- Hf-Zr compound HfZr$_8$ (P6/mmm): DFT (r2SCAN) elastic constant (C11) 177 GPa, elastic constant (C12) 68.9 GPa, elastic constant (C13) 46.7 GPa, elastic constant (C33) 218 GPa, elastic constant (C44) 43.2 GPa